First-principles data

With HSE, we obtain for PdRh₂Pt (I-4m2) (remark: doubtful: it includes the strain energy of another functional's geometry) an energy of formation of 0.0 eV/atom.